Computed values

compound, space group, method, remark, formation energy from the elements [eV per atom]
orthorhombic Ta₃Co₄Ge₂Si₂, Immm, N12, doubtful: it includes the strain energy of another functional's geometry, -0.67
In2ZrSe3, P21/m, r2SCAN+rVV10+SOC, doubtful: it includes the strain energy of another functional's geometry, -0.95
cubic KNaLiRhH₆, F-43m, HSE06, -, -0.41
Zr5Ti4Ir4, I4/m, PBEsol, -, -0.62
monoclinic Zr₂Ru₃NiSiGe₂, Pm, r2SCAN, -, -0.59
monoclinic Al₄Ga₃B₃P₈As₂, Cm, MACE-MPA-0 (machine-learned potential), -, -0.25
tetragonal Fe₄CoPd₂Ni, P4mm, PET-OMat-S (machine-learned potential), -, -0.03
hexagonal HfAuAl, P6₃/mmc, SCAN+rVV10, doubtful: it includes the strain energy of another functional's geometry, -0.77